* SiCl2(a) → SiCl(a) + Cl(a) on Si-terminated Mo3Si(110) predosed to a coverage of 14.8 N atoms/nm², 1.35 nm² cell: harmonic transition-state theory on optB88-vdW//rev-vdW-DF2 (remark: the same calculation in rev-vdW-DF2 missed its lab check on clean surfaces' barriers; the layer has a lower arrangement that the search missed; the surface itself rearranges; may include a further rebuilding of the surface; any barrier to entering the layer is left out) log10 of the probability of reaction per impinging gas molecule at 300 °C, provided the layer does not block it 0.0
* surface reaction MoO2F2_ads → MoO2F_ads + F_ads on Mo(110) with 10.7 × 10¹⁴ cm⁻² of preadsorbed NH, 1.12 nm² cell: harmonic transition-state theory on optB88-vdW//rev-vdW-DF2 (remark: the same calculation in rev-vdW-DF2 missed its lab check on clean surfaces' barriers; the barrier may be too high, as the path starts above the reactants' lowest state; the layer rearranges into a higher form than its reference, and a lower one may exist; may be too fast, as any rise to the separated fragments isn't counted) log10 of the probability of reaction per impinging gas molecule at 300 °C, provided the layer does not block it 0.0
* reaction Ru(dmpd)2* → Ru(CH3C(CH)CHC(CH2)CH3)(dmpd)* + H* on Ru(0001) precovered with 7.5 O per nm², 1.59 nm² cell, dmpd: 2,4-dimethylpentadienyl: harmonic transition-state theory on r2SCAN+rVV10//rev-vdW-DF2 (remark: the same calculation in rev-vdW-DF2 missed its lab check on clean surfaces' barriers; any barrier to entering the layer is left out; may be too fast, as any rise to the separated fragments isn't counted) log10 of the probability of reaction per impinging gas molecule at 300 °C, provided the layer does not block it 0.0
* surface step Co(CO)4(ads) → Co(CO)3(ads) + CO(ads) on Co/Si-terminated CoSi(100) with a preadsorbed N(CH3)2 coverage of 2.6 nm⁻², 1.17 nm² cell: harmonic transition-state theory on rev-vdW-DF2 (remark: this method missed its lab check on clean surfaces' barriers; the barrier may be too high, as the path starts above the reactants' lowest state; the saddle is mainly another motion than the bond's breaking; may be too fast, as any rise to the separated fragments isn't counted) log10 of the probability of reaction per impinging gas molecule at 300 °C, provided the layer does not block it 0.0
* elementary step AlCl3* → AlCl2* + Cl* on NiAl(110) (Al/Ni termination) precovered with 3.7 cyclopentadienyl (Cp) per nm², 1.64 nm² cell: harmonic transition-state theory on rev-vdW-DF2 (remark: this method missed its lab check on clean surfaces' barriers; the saddle has no imaginary mode on a rigid slab; any barrier to entering the layer is left out; may be too fast, as any rise to the separated fragments isn't counted) log10 of the probability of reaction per impinging gas molecule at 300 °C, provided the layer does not block it -5.1
* the reaction Ti(CH3)Cl3* → Ti(CH3)Cl2* + Cl* on Al-terminated Al3Ti(110) precovered with 17.1 H per nm², 1.4 nm² cell: harmonic transition-state theory on r2SCAN+rVV10//rev-vdW-DF2 (remark: the same calculation in rev-vdW-DF2 missed its lab check on clean surfaces' barriers; the search may have missed a lower arrangement of the layer; any barrier to entering the layer is left out; may be too fast, as any rise to the separated fragments isn't counted) log10 of the probability of reaction per impinging gas molecule at 300 °C, provided the layer does not block it 0.0
* reaction RhCp(CO)2* → Rh(CO)2* + (Cp)* on Rh(211) precovered with 7.9 NH per nm², 1.78 nm² cell: harmonic transition-state theory on r2SCAN+rVV10//rev-vdW-DF2 (remark: the same calculation in rev-vdW-DF2 missed its lab check on clean surfaces' barriers; the slab's lower magnetic state isn't used; may be too fast, as any rise to the separated fragments isn't counted) log10 of the probability of reaction per impinging gas molecule at 300 °C, provided the layer does not block it 0.0
* reaction Ru(Me-amd)2(CO)2* → Ru(Me-amd)(CO)2* + Me-amd* on Al-terminated RuAl(100) precovered with 22.3 Ru per nm², 1.61 nm² cell, Me-amd: N,N'-dimethylacetamidinate: harmonic transition-state theory on r2SCAN+rVV10//rev-vdW-DF2 (remark: the same calculation in rev-vdW-DF2 missed its lab check on clean surfaces' barriers; the surface itself rearranges; may include the slab's own magnetism; the layer rearranges into a higher form than its reference, and a lower one may exist; the search may have missed a lower arrangement of the layer; no saddle, as the path falls straight to the products; may be too fast, as any rise to the separated fragments isn't counted) log10 of the probability of reaction per surface impingement from the gas at 300 °C 0.0
* Cu(hfac)(cod)* → Cu(cyclo[CH2CH2CHCHCH2CHCHCH])(hfac)* + H* on Al-terminated θ-CuAl2(001) at 1.6 CH3CH(CH2)CH3 per nm² precoverage, 1.83 nm² cell, cod: 1,5-cyclooctadiene, hfac: hexafluoroacetylacetonate: harmonic transition-state theory on optB88-vdW//rev-vdW-DF2 (remark: the same calculation in rev-vdW-DF2 missed its lab check on clean surfaces' barriers; the layer has a lower arrangement that the search missed; may be too fast, as any rise to the separated fragments isn't counted) log10 of the probability of reaction per impinging gas molecule at 300 °C, provided the layer does not block it 0.0
* BH3* dissociating to BH2* + H* on Ir(111) at 2.5 Me-amd/nm², 1.61 nm² cell, Me-amd: N,N'-dimethylacetamidinate: harmonic transition-state theory on rev-vdW-DF2 (remark: this method missed its lab check on clean surfaces' barriers; any barrier to entering the layer is left out; no saddle was found on the path; further bonds break past the saddle) log10 of the probability of reaction per impinging gas molecule at 300 °C, provided the layer does not block it 0.0
* elementary step SiCl4* → SiCl3* + Cl* on NbSi2(10-12) (Si termination) with CH3 pre-adsorbed at 6.5 per nm², 1.53 nm² cell: harmonic transition-state theory on r2SCAN+rVV10//rev-vdW-DF2 (remark: the same calculation in rev-vdW-DF2 missed its lab check on clean surfaces' barriers; the barrier may be too high, as the path starts above the reactants' lowest state; the surface itself rearranges; may include a further rebuilding of the surface; the barrier may be too low, as DFT didn't follow the whole path; may be too fast, as any rise to the separated fragments isn't counted) log10 of the probability of reaction per impinging gas molecule at 300 °C, provided the layer does not block it -14.0
* reaction Si2H6* → 2 SiH3* on Si-terminated C54-TiSi2(111) precovered with 10.3 CH3 per nm², 1.36 nm² cell: harmonic transition-state theory on optB88-vdW//rev-vdW-DF2 (remark: the same calculation in rev-vdW-DF2 missed its lab check on clean surfaces' barriers; the layer has a lower arrangement that the search missed; the barrier may be too high, as the path starts above the reactants' lowest state; the surface itself rearranges; the program warned about an electronic state; counts from the reactant's rearranged layer; the top may be too high, as its layer is in a higher form than the reactant's; may include a further rebuilding of the surface; the barrier may be too low, as DFT didn't follow the whole path) log10 of the probability of reaction per impinging gas molecule at 300 °C, provided the layer does not block it -26.2
* the reaction Ni(iPr-amd)2* → Ni(CH3CH(CH3)NC(CH2)NCH(CH3)CH3)(iPr-amd)* + H* on Ni/Si-terminated NiSi(111) precovered with 1.3 N(CH3)2 per nm², 1.54 nm² cell, iPr-amd: N,N'-diisopropylacetamidinate: harmonic transition-state theory on optB88-vdW//rev-vdW-DF2 (remark: the same calculation in rev-vdW-DF2 missed its lab check on clean surfaces' barriers; may be too fast, as any rise to the separated fragments isn't counted) log10 of the probability of reaction per impinging gas molecule at 300 °C, provided the layer does not block it 0.0
* reaction Al(C2H5)3* → Al(C2H5)2* + C2H5* on Al-terminated γ-TiAl(110) precovered with 7.3 Br per nm², 1.37 nm² cell: harmonic transition-state theory on r2SCAN+rVV10//rev-vdW-DF2 (remark: the same calculation in rev-vdW-DF2 missed its lab check on clean surfaces' barriers; the layer has a lower arrangement that the search missed; the saddle has no imaginary mode on a rigid slab; the surface itself rearranges; may include a further rebuilding of the surface; any barrier to entering the layer is left out; the saddle is mainly another motion than the bond's breaking; the slab's lower magnetic state isn't used; may be too fast, as any rise to the separated fragments isn't counted) log10 of the probability of reaction per impinging gas molecule at 300 °C, provided the layer does not block it -0.1
* the reaction SiH3CH3* → CH3* + SiH3* on Si-terminated CoSi2(111) precovered with 6.3 CH2CHCH2 per nm², 1.12 nm² cell: harmonic transition-state theory on optB88-vdW//rev-vdW-DF2 (remark: the same calculation in rev-vdW-DF2 missed its lab check on clean surfaces' barriers; the barrier may be too high, as the path starts above the reactants' lowest state; a structure isn't fully relaxed; the surface itself rearranges; the layer rearranges into a higher form than its reference, and a lower one may exist; the search may have missed a lower arrangement of the layer; the barrier may be too low, as DFT didn't follow the whole path) log10 of the probability of reaction per impinging gas molecule at 300 °C, provided the layer does not block it -28.5
* the reaction Si2H6* → 2 SiH3* on Si-terminated TaSi2(10-12) precovered with 7.9 CH3O per nm², 1.53 nm² cell: harmonic transition-state theory on RPBE//rev-vdW-DF2 (remark: the layer has a lower arrangement that the search missed; the surface itself rearranges; counts from the reactant's rearranged layer; the top may be too high, as its layer is in a higher form than the reactant's; the search may have missed a lower arrangement of the layer; may include a further rebuilding of the surface; any barrier to entering the layer is left out) log10 of the probability of reaction per impinging gas molecule at 300 °C, provided the layer does not block it -34.5